{"compound": "BaPb2Sn3O9", "space_group": "No. 123", "system": "+2% (001) biaxial strain", "method": "GGA-PBEsol", "remark": "doubtful: the gap is so narrow that the bands may be inverted", "average electron effective mass [m_e]": 0.16}
{"compound": "14H-SiC", "system": "+1.5% (10-10) biaxial strain", "experimental value": "unstrained SiC (alpha, wurtzite, P63mc): electron mass = 0.6 m_e (300 K)", "method": "PBE+D3", "average electron effective mass [m_e]": 0.47}
{"compound": "Ge3Si7", "space_group": "No. 160", "system": "+0.8% (010) biaxial strain", "method": "GFN1-xTB (tight binding)", "remark": "doubtful", "average electron effective mass [m_e]": 0.35}
{"compound": "Al4P3As", "space_group": "No. 38", "system": "under uniaxial strain of +2.4% in the [010] direction, other dimensions fixed", "method": "r²SCAN", "remark": "doubtful", "average electron effective mass [m_e]": 0.31}
{"compound": "YInGa2O6", "space_group": "No. 164", "system": "-3% (0001) biaxial strain", "method": "LAK", "average electron effective mass [m_e]": 0.33}
{"compound": "Cd4MnTe5", "space_group": "No. 44", "method": "GGA-PBE", "average electron effective mass [m_e]": 0.05}
{"compound": "SnSi4C5", "space_group": "No. 160", "method": "GGA-PBEsol", "average electron effective mass [m_e]": 0.38}
{"compound": "T1-phase NaNbO3", "system": "-1.5% (001) biaxial strain", "method": "GGA-PBEsol", "remark": "doubtful", "average electron effective mass [m_e]": 0.44}
{"compound": "cubic BaTiO3", "system": "sheared by +0.75% between the [001] and [110] axes", "experimental value": "unstrained BaTiO3 (phase not stated): electron mass = 10 m_e (smallest effective mass, slightly oxygen-deficient)", "method": "vdW-DF-cx", "average electron effective mass [m_e]": 0.57}
{"compound": "Pb3Hg3Sb2WO14", "space_group": "No. 150", "method": "r²SCAN", "remark": "doubtful", "average electron effective mass [m_e]": 1.00}
{"compound": "SnWO5", "space_group": "No. 9", "system": "2 GPa", "method": "r²SCAN", "remark": "doubtful", "average electron effective mass [m_e]": 1.39}
{"compound": "SrIn2TiO6", "space_group": "No. 155", "system": "at the lattice parameters of SrLa2TiO6", "method": "LAK", "average electron effective mass [m_e]": 0.49}